DFT results

Q: What does r2SCAN give for In₂LaGe₂ [P3̄m1]?
A: The unscreened plasma energy of the conduction electrons is 3.62 eV, the lowest principal unscreened plasma frequency is 1.52 eV, the position of the lowest plasmon resonance is 13.21 eV, the opaque-surface solar absorptance α_sol is 45 %, the VLT (10 nm film) is 19 % and the width of the energy range where the principal components of Re ε differ in sign is 0.00 eV.

Task: estimate the r2SCAN result for InZr₂B₂ [Cmmm].
Answer: unscreened plasma energy of the conduction electrons 4.24 eV, lowest principal unscreened plasma frequency 3.79 eV, position of the lowest plasmon resonance 17.26 eV, opaque-surface solar absorptance α_sol 47 %, VLT (10 nm film) 19 % and width of the energy range where the principal components of Re ε differ in sign 0.00 eV

Task: estimate the r2SCAN+rVV10 result for AlIn₂Se₄ [I4̄2m].
Answer: unscreened plasma energy of the conduction electrons 3.10 eV, lowest principal unscreened plasma frequency 2.24 eV, position of the lowest plasmon resonance 1.30 eV, extent of the optically clear region above the plasmon energy 0.00 eV, opaque-surface solar absorptance α_sol 72 % and VLT (10 nm film) 74 %

Task: estimate the r2SCAN+rVV10 result for GaPt₃O₈ [R3̄m].
Answer: unscreened plasma energy of the conduction electrons 0.98 eV, lowest principal unscreened plasma frequency 0.53 eV, position of the lowest plasmon resonance 9.52 eV, opaque-surface solar absorptance α_sol 80 %, VLT (10 nm film) 84 % and width of the energy range where the principal components of Re ε differ in sign 0.00 eV